Calculated properties

compound & symmetry & theory & heat of formation [eV/atom] \\
\hline
RaDyAgTe3 & Cmcm & r2SCAN+rVV10 & -1.46 \\
ScZn₅Zr₄ & P4/mmm, no. 123 & r²SCAN & -0.33 \\
As₂AuHf₆ & P6̄2m, no. 189 & r²SCAN & -0.68 \\
PRu₂Ta & Pnma, no. 62 & r²SCAN & -0.67 \\